amorphous HfO2 with one added K atom (q = +1 e, averaged over the simulation cells) was studied in r2SCAN (remark: a learned potential made the glass), where its Bader charge of K (at the start of migration) equals 0.82 e, its net spin moment (at the start of migration) equals 0.0 μB, its distance from K to its nearest atom (at the start of migration) equals 2.47 Å and its strain energy of the glass (at the start of migration) equals 0.43 eV.

Within r2SCAN, K-for-W substitution in amorphous Ta40W35Si25 (average over sites) (remark: a learned potential made the glass) is found to have a Bader charge of K of 0.42 e, a Bader volume of K of 12.8 Å³, a magnetic moment of K of 0 μB and a distance from K to its nearest atom of 2.60 Å.